Simulation summary

r2SCAN+rVV10 gives tetragonal Ba₂Sr₂Bi₂O (space group I4/mmm) a B_0 of 40 GPa.
HSE06 predicts that tetragonal GeS₂ (space group I-42d) has a calculated direct band gap of 3.83 eV and a calculated band-gap energy (incl. SOC) of 3.57 eV. When GeS2 (amorphous) is measured, the optical gap is 3.07 eV (298 K, Tauc gap).
r2SCAN+rVV10 predicts that trigonal Bi₂Sn₂Te₅ (space group P-3m1) has a rigidity modulus of 22 GPa and a tensile modulus of 55 GPa.
the RPA on a second structure type (on r2SCAN's orbitals) gives rhombohedral ScTiN₂ (space group R-3m) a ΔE_RPA(chalcopyrite) of 415 meV per atom and an absolute RPA energy difference relative to the chalcopyrite structure of 415 meV per atom.
r2SCAN gives tetragonal GaTiTaO₆ (space group P4₂nm) a calculated density of 6.80 g/cm3, an energy relative to competing phases of 23 meV per atom and a cohesive energy E_c of 6.46 eV/atom.
r2SCAN gives FeNi5 (space group C2/m) a B_0 of 212 GPa.
derived from diffusion Monte Carlo on cohesion (with LDA's fixed nodes) and from the RPA on formation and cohesion (on r2SCAN's orbitals) gives monoclinic Li₃P₁₁ (space group Cm) a RPA underestimation of the cohesive energy of 0.05 eV/atom.
PBEsol+DMFT at 600 K with a fixed double counting gives hexagonal CrRu (space group P6₃/mmc) a magnetic-ion character at the poorer band edge in DMFT, set to 0 if gapless or if a wide band determines the gap of 0.00 %.